DFT results

* monoclinic ruthenium silicide (RuSi2) (C2/m), (001) surface plane: r²SCAN specific surface energy 1.9 J/m2
* rhombohedral cesium platinum selenide (CsPt2Se3) (R-3m), (0001) surface plane: r²SCAN valence band maximum below the vacuum level 3.3 eV